Crystal; Space group; System; Method; Remark; Result
vacancy of Pt beside an adatom of H in free-standing monolayer 1T-PtSe2; -; -; r2SCAN+rVV10; "depends on the cell's size; the same atoms are lower as another defect; such values missed their lab check"; "(-1/0) level relative to the valence band maximum 1.29 eV; (-1/0) level's depth below the conduction band minimum 0.28 eV; defect level ε(0/-1) with respect to the vacuum level -4.66 eV"
polar orthorhombic HfO₂; Pca2₁, orthorhombic; C-for-O substitution paired with a N-for-O substitution, charge state -1, 4-fold coordinated O site, C1 symmetry; r2SCAN meta-GGA; -; "C-N bond distance at the defect site 1.620 Å; total spin moment m_spin 0 μ_B"
trigonal V₂N; P3̄1m, trigonal; one B atom captured by the V monovacancy, B adjacent to 1 N; r2SCAN meta-GGA; -; "closest B-N contact 1.59 Å; distance from B to the nearest ideal V lattice site (vacant) 1.36 Å"
NH₂/NH-terminated β-Si₃N₄(0001) (6.0 and 6.0 nm⁻², respectively); -; reaction N-H* + TiBr4 → N-TiBr3* + HBr (first ligand exchange), lateral cell size 1.50 nm²; transition-state theory on HSE06-D3(BJ)//r2SCAN+rVV10; "r2SCAN+rVV10 missed its lab check on barriers; a lower path may exist"; "log10 reaction rate (s⁻¹ per free site, from the gas, 1 Torr, 200 °C) 3.2; log10 reaction rate (s⁻¹ per free site, from the gas, 1 Torr, 300 °C) 2.6; log10 reaction rate (s⁻¹ per free site, from the gas, 1 Torr, 400 °C) 2.2; log10(k/s⁻¹) for barrier crossing from an intermediate at 100 °C -0.1; log10(k/s⁻¹) for barrier crossing from an intermediate at 200 °C 2.6; log10(k/s⁻¹) for barrier crossing from an intermediate at 300 °C 4.4"
Hf_Si in ZrSi₂(021) (Si termination, depth 5.3 Å); -; lattice constants c < a < b; r2SCAN+rVV10 on rescaled rev-vdW-DF2 geometries; the same calculation in rev-vdW-DF2 missed its lab check on pure metals; reaction energy ΔE for host + Hf(s) → Hf-substituted host + Si(s) 2.33 eV
amorphous indium gallium zinc oxide with an atomic ratio of In:Ga:Zn = 5:1:6; -; O atom (bonded to 1 In, 1 Ga and 1 Zn at 1.82 to 2.10 Å), no defects, quench #7; r2SCAN with semicore states; "such values missed their lab check; a learned potential made the glass"; ¹⁷O C_Q 4.20 MHz
the aqueous cleavage of the W-O bond of WO2(OH)-OWO2OH (a cluster model of WO3) by H2PO4⁻; -; 3 further explicit waters, etchant at 1 mol/L, a path on which the metal first binds the new group; ωB97M-V/C-PCM//B3LYP-D4; "this method missed its lab check; the change with temperature is unreliable; the metal has fewer neighbors than in many solids, so may react far more easily than its film; the metal may hold too few waters; ωB97M-V's barriers on metals are below measured ones; forms with a further bridge, which can be much lower, were left out"; "log10 of the Eyring rate constant per bond (s⁻¹) at 80 °C and 1 M etchant 8.2; log10 of the Eyring rate constant per bond (s⁻¹) at 160 °C and 1 M etchant 9.2"
4H-SiC; -; As-for-Si substitution paired with a Mg-for-Si substitution, 4H polytype, charge -1, on the Si site with 4 C at 1.88 to 1.89 Å, atom: As with 4 C at 1.85 to 1.94 Å, part of the defect; PBEsol ΔSCF on r2SCAN geometries; such values missed their lab check; As 3d XPS chemical shift vs. As on the Si site (q = +1) -0.94 eV
CdTe (F-43m) with Li on 1.56% of the Cd sites (2.3×10²⁰ cm⁻³); -; periodic array of neutral dopants, at the undoped r2SCAN+rVV10 lattice, no spin-orbit coupling; r2SCAN meta-GGA; not checked against measurements; impurity potential seen by holes 0.12 eV from E_V at a crystal momentum transfer of 0.42 Å⁻¹ (rms matrix element × V_cell) 27 eV Å³
rock salt Zn0.67Mg0.33O with Ca on 8.33% of the cation sites; -; stress-free, one quasi-random Zn28Mg16Ca4O48 cell; r2SCAN+rVV10; -; average volume per cation 19.64 Å^3
reaction HfI4* + Si* → HfI3* + SiI* on Si-terminated HfSi(210) (axes b < c < a); -; -; optB88-vdW//rev-vdW-DF2; the same calculation in rev-vdW-DF2 missed its lab check; energy barrier measured from the isolated adsorbed reactants 0.54 eV
gas-phase dissociative ionization e⁻ + Ta(NMe2)2 → Ta(NMe2) + NMe2⁺ (rearranged) + 2 e⁻; -; -; CCSD(T)//ωB97X-D3(BJ); not checked against measurements; thermochemical threshold at 0 K 9.75 eV
a 4-atom Rh cluster on α-cristobalite SiO2(101) with 4.9 NH2 per nm²; -; lowest form found, unreacted with the surface; r2SCAN+rVV10; "this method missed its lab check; may include a change of the surface itself; rests on an intact structure that is metastable against reacting with the surface; the surface is metastable, as it has a lower form"; "binding energy per atom relative to isolated adatoms (positive = bound) 0.76 eV; single-atom removal energy, referenced to an isolated adatom on the surface 1.51 eV; per-atom energy with the bulk metal as zero 2.80 eV; average binding energy per atom of the supported cluster, free-atom reference (positive = bound) 2.99 eV; energy required to break up into separate 2- and 2-atom clusters on the surface 0.78 eV"
cubic MgO; Fm3̄m, cubic; C-for-O substitution, charge +4, C3v symmetry, local vibrational mode: the 2nd highest of 2, 2-fold degenerate; PBEsol at r2SCAN's lattice; its lab check passed, but had no case like this; harmonic vibrational wavenumber 871 cm^-1
reaction SiHCl₃* → SiHCl₂* + Cl* on Ni-terminated δ-Ni₂Si(100) (axes b < a < c) precovered with 5.7 CO per nm²; -; lateral cell area: 1.05 nm²; optB88-vdW//rev-vdW-DF2; "the same calculation in rev-vdW-DF2 missed its lab check on clean surfaces' barriers; the layer rearranges into a higher form than its reference, and a lower one may exist; it may split as it lands; the saddle has no imaginary mode on a rigid slab; the barrier may be too low, as DFT didn't follow the whole path"; reaction barrier measured from the adsorbed reactant 0.49 eV
transition state for the gas-phase protolysis reaction SiHCl(CH₃)₂ + H₂ → SiH₂ClCH₃ + CH₄; -; S = 0 pathway; ωB97X-D3(BJ); -; "absolute value of the imaginary frequency 1276 cm^-1; length of the additional Si-H bond between the two reactants 1.63 Å; MBO(Si–H) for the additional bond between reactants 1 and 2 0.31; q_Hirshfeld (first reactant fragment) 0.03 e"
otherwise clean GaAs(111)A-2×2; -; "reaction PH3(g) + Cl* → PH2* + HCl(g) (exchange with a surface group; the molecule's H atom bonds to the surface group's Cl atom, and the rest of the molecule stays on the surface) at a surface Ga atom, a neighbouring As bears H, 1.66 nm² cell"; r2SCAN+rVV10; "not checked against measurements; the saddle may be that of another motion"; "energy barrier measured from the adsorbed state 1.65 eV; transition-state energy relative to the separated reactants 0.93 eV; backward barrier from the adsorbed products 0.16 eV; maximum uphill energy along the full pathway through desorption, from any state to any later one 1.93 eV"
(111) surface of iridium with 25% of its fcc hollows occupied by oxygen in a 2×2 superstructure; -; "O atom (bonded to C; O-C 1.18 Å; one of 2 alike) of intact adsorbed dicobalt hexacarbonyl tert-butylacetylene, θ = 0.98 nm⁻²"; r2SCAN+rVV10; at best metastable, as a reacted form is lower; vertical distance above the highest heavy atom of the adsorbate-free surface 1.4 Å
monoclinic Ga₂O₃; -; S-for-O substitution paired with a S-for-O substitution, lowest-energy configuration for each charge state; HSE06 hybrid DFT; "the pair may not be bound; its two charges lie on unlike sites or axes; not checked against measurements"; "(+2/0) charge transition level above the VBM at -1.5% hydrostatic volume change 2.140 eV; (+2/0) charge transition level above the VBM at +1.5% hydrostatic volume change 2.095 eV; thermodynamic transition level ε(+2/0) relative to the valence band maximum under -2% biaxial strain in the (001) plane 2.148 eV; thermodynamic transition level ε(+2/0) relative to the valence band maximum under +2% biaxial strain in the (001) plane 1.986 eV; ε(+2/0) − E_VBM under [100] uniaxial stress at -1% strain 2.119 eV; ε(+2/0) − E_VBM under [100] uniaxial stress at +1% strain 2.111 eV"
polar orthorhombic (Pca21) ZrO2 with Tb on 12.5% of the cation sites and compensating vacancies on 3.12% of the O sites; -; stress-free, one quasi-random Zr28Tb4O62 cell, single domain, axis 1 the long one and 3 along the polarization as counted from fluorite; HSE06 hybrid DFT; "not checked against measurements; a more distorted form of the stress-free polar phase is lower"; "piezoelectric coefficient d33 -1.0 pm/V; piezoelectric coefficient d31 -1.1 pm/V; piezoelectric coefficient d32 -2.2 pm/V; piezoelectric coefficient d15 -0.7 pm/V; piezoelectric coefficient d24 10.0 pm/V; d33,f piezo coefficient of a clamped thin film (c-axis direction) -2.08 pm/V"
cubic Y₂O₃; Ia3̄, cubic; Bi-for-Y substitution, charge -1, spin 1/2, on the Y site with 6 O at a mean 2.28 Å, about C3 symmetry, nucleus: Y with 6 O at 2.24 to 2.34 Å, 3.74 Å from the atom with the most spin, mean of 3 alike; r2SCAN on HSE06 geometries; this charge is never the stable one; net spin within the atom's Voronoi cell 0.027 electrons
metathesis reaction RuH₂(O)F₂ + SiH₄ → RuH₃(O)F + SiH₃F in the gas phase; -; -; PBE0-D3(BJ)//ωB97X-D3(BJ); "not checked against measurements; a species has a lower, rearranged form"; Δ_rH(298 K) -150.2 kJ mol⁻¹
free-standing ZrO₂ slab (parent phase: polar orthorhombic Pca21, orientation: (100), cation layers: 6); -; polar axis c, 1 by 2 supercell, bare, Hf_Zr doping at 1 per 51 Å² cell, dopants in the subsurface cation layer; r2SCAN+rVV10; "not checked against measurements; the doped film is only metastable"; "mean Δ bond vector, doped vs undoped, in cation layer 1 from the dopant-side face 0.01 Å; mean Δ bond vector, doped vs undoped, in cation layer 2 from the dopant-side face 0.02 Å; mean Δ bond vector, doped vs undoped, in cation layer 3 from the dopant-side face 0.01 Å; mean Δ bond vector, doped vs undoped, in cation layer 4 from the dopant-side face 0.00 Å; mean Δ bond vector, doped vs undoped, in cation layer 5 from the dopant-side face 0.00 Å; mean Δ bond vector, doped vs undoped, in cation layer 6 from the dopant-side face 0.00 Å"
perovskite (BaZrO₃)_8 cell with Y occupying 1 and Nb occupying 1 of the Zr positions; -; lowest-energy config. found, stress = 0, SG P4/m, pseudocubic a ≤ b ≤ c; DFT-LDA; the same calculation in r2SCAN+rVV10 missed its lab check; "frequency of the a-polarised soft phonon 85 cm^-1; soft phonon frequency for polarization along b 85 cm^-1; soft phonon frequency for polarization along c 128 cm^-1; relative contribution of the soft mode to the lattice dielectric constant along a 0.40; proportion of the ionic dielectric response along b arising from the soft phonon 0.40; relative weight of the soft mode in the phonon part of the permittivity (E ∥ c) 0.41"